Computed values

Rb2K2BeAs2 [R-3m] | PET-OMAD-S (machine-learned potential) | formation energy per atom: -0.37 eV per atom
monoclinic CuGeO3 [C2/m, monoclinic], isolated sheet, 2-layer | rVV10 (remark: not the ground state) | IP: 6.65 eV
L12 CoPt3, substitutional zinc on the cobalt site (ZnCo), substituted fraction x = 1/8 | SOGGA (remark: doubtful: it includes the strain energy of another functional's geometry) | substitutional energy: -1.13 eV
chalcopyrite CdGeAs2, substitutional nitrogen on the arsenic site (NAs), substituted fraction x = 1/16 | hybrid DFT (HSE06) | substitutional energy: 1.54 eV